Q: What does LAK give for hafnium diarsenide [Pnma, No. 62] (crystal structure from r2SCAN, cell edges b, a, c in order of increasing length)?
A: The specific Sharvin conductance, (001) plane is 0.0519 ×10¹⁵ S/m², the specific Sharvin conductance, (100) plane is 0.0949 ×10¹⁵ S/m², the specific Sharvin conductance, (010) plane is 0.0708 ×10¹⁵ S/m², the specific Sharvin conductance, (110) plane is 0.0799 ×10¹⁵ S/m², the specific Sharvin conductance, (101) plane is 0.0836 ×10¹⁵ S/m² and the specific Sharvin conductance, (011) plane is 0.0698 ×10¹⁵ S/m².

Task: estimate the optB88-vdW//r²SCAN+rVV10 result for (cyclopentadienyl)tris(dimethylamido)hafnium adsorbed on a full inhibitor layer of trichloro(propyl)silane (bound by Si(nPr)Cl3 → SiC3H7* + 3 Cl*; 1.3 per nm²), less one molecule per cell, on clean W(110) surface (surface cell area 1.48 nm²) (remark: not checked against measurements; the inhibitors move aside, over an unknown barrier).
Answer: molecular adsorption energy (negative if bound) -2.71 eV

Q: What does transition-state theory on r²SCAN+rVV10 give for the reaction O-H* + Ru(tmm)(CO)3 → O-Ru(CO)3(tmm·H)* (Ru(tmm)(CO)3 = tricarbonyl(trimethylenemethane)ruthenium) at a full inhibitor layer of bis(dimethylamino)dimethylsilane (bound by SiMe2(NMe2)2 + H* → SiC4H12N* + C2H7N; 1.9 per nm²) on amorphous-like RuO2 layer on Ru(0001) with 3.8 surface OH per nm² (modelling Ru's native oxide) (supercell area 1.57 nm², p_gas = 10 Pa) (remark: not checked against measurements; from a constrained structure, not a true saddle; one patch of a glass that a learned potential made; other bonds change too; the product can fall back, so it assumes a further step that takes 1 s; the true top may be higher; with estimated vibrations)?
A: The log10(r_net / s⁻¹) per site at 150 °C, competing reactions neglected is -19.1, the log10(r_net / s⁻¹) per site at 250 °C, competing reactions neglected is -18.2 and the log10(r_net / s⁻¹) per site at 350 °C, competing reactions neglected is -17.5.

Q: What does transition-state theory on rev-vdW-DF2//r²SCAN+rVV10 give for tricarbonyl(trimethylenemethane)ruthenium adsorbed on a full inhibitor layer of acetic acid (bound by AcOH + NH2* → C2H3O2* + NH3; 4.3 per nm²) on amorphous Si3N4 with 4.3 NH2 and 4.3 NH per 100 Å² of surface (surface cell area 1.16 nm²) (remark: not checked against measurements; one patch of a glass that a learned potential made; the slab has a lower form; with estimated vibrations)?
A: The log10[k_des,mol (s⁻¹)] at 150 °C is 12.2.

Task: estimate the rev-vdW-DF2 result for Si2Cl6* → SiCl2SiCl3* + Cl* on the Si-terminated C54-TiSi2(111) surface (remark: not checked against measurements).
Answer: reaction energy relative to isolated adsorbed species, without coadsorbate interactions -0.95 eV

Task: estimate the rev-vdW-DF2 result for the reaction Co(EtCp)* → Co* + (EtCp)* on Al/Co-terminated CoAl(110) (remark: this method puts whole depositions too far uphill; the program warned about an electronic state).
Answer: reaction energy relative to isolated adsorbed species, without coadsorbate interactions 0.71 eV

Task: estimate the rev-vdW-DF2 result for Ga substituting for one Si atom in the outermost atomic layer of Si-terminated PtSi(011) (lattice constants ordered b < a < c).
Answer: vertical position of Ga above the clean surface's outermost atoms 0.13 Å, Δr(Ga) relative to the lattice site 0.13 Å, Ga–Pt NN distance 2.56 Å, Ga–Si NN distance 2.83 Å, Bader effective charge of Ga 0.52 e and maximal displacement magnitude among host atoms 0.05 Å

Task: estimate the scalar-relativistic ωB97M-V result for the Cl–Re pair (neutral atoms, isolated) (lowest-energy state found, with respect to the isolated atoms) (remark: not checked against measurements; lacks spin-orbit coupling, which matters here).
Answer: pair potential V(r) at r = 1.6 Å 6.012 eV, pair potential V(r) at r = 1.8 Å -0.275 eV and pair potential V(r) at r = 2 Å -2.593 eV

Q: What does HSE06 give for Ca and Sn co-doped wurtzite GaN (25% and 25% of cation sites, respectively) (relaxed lattice parameters and positions (zero stress), one Ga24Ca12Sn12N48 SQS, no configurational averaging) (remark: not checked against measurements)?
A: The clamped static relative permittivity perpendicular to the c axis is 10.88 and the static dielectric tensor component ε_33 at fixed strain is 12.15.

Task: estimate the r²SCAN on r²SCAN+rVV10 geometries result for V_O at the 180° (100) domain wall in orthorhombic Pca2_1 ZrO2 (with the tetragonal pattern reversed and the polar layers in register, charge 0, defect at (0.25, 0.75, 0.25) of the non-polar parent's cell, 3-fold O site, one defect per 51 Å² of wall) (remark: not checked against measurements).
Answer: magnitude of the energy change of the defect from one domain to the other 0.000 eV

Task: estimate the r²SCAN+rVV10 result for GaMe3 adsorbed on bare rutile SnO2(110) (adsorbed as the whole molecule, 0.78 per square nanometre) (remark: at best metastable, as a reacted form is lower in r2SCAN+rVV10).
Answer: energy cost of deforming the surface to its adsorbed geometry 0.14 eV, molecular deformation energy on adsorption 0.28 eV, adsorbate-surface interaction energy relative to the deformed fragments -1.67 eV and change in nonlocal dispersion energy on adsorption -0.41 eV

Task: estimate the r²SCAN ΔSCF on r²SCAN+rVV10 geometries result for an N atom (bonded to 3 Si, and to Si of the surface) of intact adsorbed trisilylamine on pristine CoSi2(111) terminated by a complete Si–Co–Si triple layer (coverage 0.91 × 10¹⁴ cm⁻²) (remark: not checked against measurements; at best metastable, as a reacted form is lower).
Answer: N 1s binding energy shift relative to N bonded to 3 Si in gas-phase SiH3(NSi2H6), with the work function of the adsorbate-free surface added 0.08 eV, initial-state N 1s binding energy shift (vs. N bound to 3 Si in gaseous SiH3(NSi2H6), work function of the adsorbate-free surface added) 2.68 eV and core-hole relaxation component of the nitrogen 1s binding energy shift relative to N bonded to 3 Si in an isolated SiH3(NSi2H6) molecule, vacuum-aligned by adding the work function of the adsorbate-free slab -2.60 eV

Q: What does RPBE//rev-vdW-DF2 give for the Langmuir–Hinshelwood step Si3H8* + F* → SiH3SiH2SiH2* + HF* on the Si termination of RhSi(011) (structure type MnP, lattice constants b < a < c) (remark: not checked against measurements)?
A: The reaction energy relative to isolated adsorbed species, without coadsorbate interactions is 0.44 eV.

Q: What does PBEsol on HSE06 geometries give for a Si dangling bond (backed by three Si) (charge 0; spin moment 1 μB; 1.1 Å into the Si from the Si/SiO2 interface at the channel's upper face; nearest its centre are Si at 0.0 Å, Si at 2.3 Å and Si at 2.3 Å) in a stack of HfO2/nitrided SiO2 on Si(001) (remark: atoms' shifts narrowly missed their lab check; one small model of the interface)?
A: The defect-induced Si 2p BE shift in the initial-state approximation (one atom, 0.0 Å from the defect center) is 0.27 eV, the initial-state Si 2p BE shift due to the defect for the atom with the 3rd highest of 3 distinct values 2.3 Å from its center is -0.11 eV, the defect-induced Si 2p XPS binding energy shift in the initial-state approximation for an atom located 2.3 Å from the center of the defect, ranked 2nd of the 3 types there in descending order of value is 0.01 eV, the initial-state Si 2p BE shift due to the defect for the atom with the highest of 3 distinct values 2.3 Å from its center is 0.26 eV, the defect-induced O 1s BE shift in the initial-state approximation (one atom, 2.9 Å from the defect center) is -0.01 eV and the defect-induced O 1s BE shift in the initial-state approximation (one atom, 3.2 Å from the defect center) is 0.12 eV.

Q: What does detailed balance with unit sticking on r²SCAN+rVV10//rev-vdW-DF2 give for BH2F adsorbed on Mo(111) (remark: the same calculation in rev-vdW-DF2 missed its lab check on binding energies)?
A: The log10 of the thermal desorption rate constant k_des in s⁻¹ at 200 °C is -6.8, the log10 of the thermal desorption rate constant k_des in s⁻¹ at 300 °C is -2.7 and the log10 of the thermal desorption rate constant k_des in s⁻¹ at 400 °C is 0.2.

Q: What does RPBE give for grain-boundary C in fcc Cu, S11 (332)[1-10] symmetric tilt boundary (solute concentration at the boundary of 1 atom/1.20 nm²) (remark: only its sign in r2SCAN was checked against measurements)?
A: The Rice-Wang change in work of separation per solute atom, solute at its most stable site on either fracture surface (negative if embrittling) is 0.26 eV.

Q: What does r²SCAN with semicore states give for a Ga atom (bonded to 4 O at 1.75 to 1.94 Å) in amorphous In-Ga-Zn-O (In:Ga:Zn = 1:1:2) (quenched structure 6, no defects) (remark: such values missed their lab check; a learned potential made the glass)?
A: The ⁷¹Ga C_Q is -36.3 MHz.

Task: estimate the r²SCAN-D4//ωB97X-D3(BJ) result for the dissociative attachment process e + CoCl2Br → Br + CoCl2⁻ in the gas phase (remark: not checked against measurements).
Answer: thermodynamic threshold (T = 0 K) -0.49 eV

Task: estimate the r²SCAN+rVV10 result for one Li atom on free-standing monolayer 1H-MoTe2 with O in place of one Te of the upper face (where it lands from below).
Answer: Q_B(Li) 0.90 e, Hirshfeld moment on Li 0.00 Bohr magnetons, total spin moment of the cell 1 Bohr magnetons and d_min(Li–Te) 2.67 Å

Q: What does PBEsol give for CaTiO3 in the perovskite structure with 1 Y and 1 Al substituting for Ca and Ti, respectively, per 8 f.u. (single stress-free SQS cell, P1, axes a_pc ≤ b_pc ≤ c_pc) (remark: not checked against measurements)?
A: The cell length a is 3.780 Å, the lattice constant b is 3.793 Å, the c-axis lattice constant is 3.802 Å, the unit-cell volume per formula unit (V/Z) is 54.50 Å³, the average bond angle at the anions bridging octahedra is 153.3 degrees and the maximum deviation of the cell angles from 90° is 1.2 degrees.

Q: What does r²SCAN+rVV10 give for CaHfO3 crystallized in a perovskite lattice (epitaxial (111) film, -2% in-plane biaxial strain, P21/c symmetry) (remark: not checked against measurements)?
A: The effective co-ordination number of hafnium is 6, the maximum atomic displacement of Hf relative to its ideal position is 0.00 Å and the maximum atomic displacement of O relative to its ideal position is 0.64 Å.

Task: estimate the ωB97X-D3(BJ) result for gaseous O2CH⁺ (singlet, rearranged, cation of: the neutral radical of the formato ligand).
Answer: ZPE 0.591 eV

Task: estimate the rev-vdW-DF2 result for I adlayer on the Ni(111) surface (supercell area of 0.85 nm²).
Answer: work function at an adsorbate density of 4.7 nm⁻² 4.55 eV, average QTAIM (Bader) charge per adsorbate at 4.7 nm⁻² -0.18 e, work function at an adsorbate density of 5.9 nm⁻² 4.63 eV, average QTAIM (Bader) charge per adsorbate at 5.9 nm⁻² -0.18 e, work function at an adsorbate density of 7.1 nm⁻² 4.64 eV and average QTAIM (Bader) charge per adsorbate at 7.1 nm⁻² -0.17 e

Q: What does PBEsol give for polar orthorhombic (Pca21) HfO2 with Lu on 3.12% of the cation sites and Ta on 3.12% of the cation sites (stress-free, one quasi-random Hf30LuTaO64 cell) (remark: not checked against measurements)?
A: The a-axis lattice parameter is 5.230 Å, the b is 5.020 Å and the c-axis lattice parameter is 5.044 Å.